Calculated properties

Compound	Symmetry	Functional	Long-wavelength index of refraction	High-frequency dielectric constant ε$_{∞}$	589 nm refractive index	Long-wavelength Δn	Birefringence value (Δn) at λ = 589 nm	Constringence
C$_{6}$H$_{11}$BrO$_{2}$	P2$_{1}$/c	r2SCAN+rVV10 shifted to the HSE06 gap	1.63	2.67	1.65	0.125	0.133	53